Simulation summary

ReW2O9 [P-3m1, No. 164] by LDA -> volume 13.5 Å³/atom
GeBiSbTe3Se, atomically thin sheet by HSE06@PBE -> computed band gap 1.14 eV
molybdenum digermanide [Pnma, No. 62], (001) slab, 8.5 Å thin film by rev-vdW-DF2 -> computed band gap 0.00 eV; vs measured: bulk MoGe2 (phase not stated): band gap 0 eV (metallic, no gap)
molybdic oxide [P4/nmm, No. 129] by PET-OMat-S (machine-learned potential) -> highest zone-centre vibration of the computed cell 934.6 cm⁻¹
2H-molybdenum ditelluride [P63/mmc, No. 194], neutral Te vacancy, Te-rich environment, 24 atoms per supercell by rev-vdW-DF2 -> formation energy 2.88 eV
CoPtNiAl3 [Amm2] by GGA-PBEsol -> net magnetic moment 0.11 μB/atom
Ba2PbTiO6 [Fm-3m, No. 225], neutral O vacancy, periodic cell with 30 atoms by vdW-DF-cx -> computed gap between filled and empty levels 0.693 eV
Al2CS [R3m, No. 160] by GGA-PBE -> formation energy -0.48 eV/atom